DFT results

Pd3Ca2Si (space group R-3m) (under biaxial strain of +2% in the (11-20) plane, other dimensions fixed) was studied in DFT-PBEsol, where its minimum optical phonon frequency ω_min at the Γ point (imaginary modes negative) equals 82.69 cm^-1.
Within hybrid DFT (HSE06), AlCu2Si2 (space group P-3m1) is found to have a density of states N(E) averaged over approximately EF ± 0.2 eV of 0.305 states/eV per atom.
Ni2GeO6 (space group C2/m) was studied in hybrid DFT (HSE06), where its calculated Eg (direct) equals 2.895 eV.
Within DFT (r2SCAN), Al3P2As (space group C222) (under an applied pressure of 3 GPa) is found to have a largest P–ligand distance in the first coordination shell of 2.360 Å and a change in cell volume of -3.208 %.
Within DFT-PBEsol, TaRhO4 (space group Cmmm) (remark: doubtful) is found to have a direction-averaged Drude plasma frequency of 2.027 eV.
Si6GeCSn4 (space group C2) (under biaxial strain of +2.4% in the (001) plane, other dimensions fixed) was studied in DFT (r2SCAN) (remark: without LO-TO splitting), where its top zone-centre optical mode equals 524 cm^-1.
Within DFT (r2SCAN), SnHgAgCuSe2Te2 (space group C2) ((010)-plane biaxial strain: +1.6%) (remark: without LO-TO splitting) is found to have a top zone-centre optical mode of 200 cm^-1.
inverse perovskite AlLa3C (at the lattice parameters of La3AlO) was studied in r²SCAN-L, where its density of states N(E) averaged over approximately EF ± 0.2 eV equals 0.714 states/eV per atom.